Computed values

At the r2SCAN on r2SCAN+rVV10 geometries level, an isolated slab with 8 metal-atom layers built from bulk P42/nmc Hf0.5Zr0.5O2 in the (112) orientation (indexed using lattice parameters 3.6, 3.6 and 5.2 Å, Hf planes alternating with Zr planes, 3 O-to-NH exchange(s) per 37 Å² on each of the two surfaces) (remark: not checked against measurements; sensitive to the arrangement of H) shows an absolute value of the vacuum-level discontinuity across the film of 0.00 eV.
At the r2SCAN on r2SCAN+rVV10 geometries level, a free-standing (112) film of 8 cation layers cut from tetragonal (P42/nmc) ZrO2 (indexed on a 3.6 × 3.6 × 5.2 Å cell, with 1 HCl taken up on each face per 37 Å² cell) (remark: not checked against measurements; it may have no barrier to the lower form; sensitive to the arrangement of H; only metastable) shows an absolute value of the vacuum-level discontinuity across the film of 0.24 eV.
At the r2SCAN on r2SCAN+rVV10 geometries level, an isolated slab with 8 metal-atom layers built from bulk P42/nmc HfO2 in the (100) orientation (reference cell for hkl: 3.6 × 3.6 × 5.2 Å, adsorbate loading per face: 1 HF per 37 Å²) (remark: not checked against measurements; it may have no barrier to the lower form; sensitive to the arrangement of H; only metastable) shows an absolute value of the vacuum-level discontinuity across the film of 0.01 eV.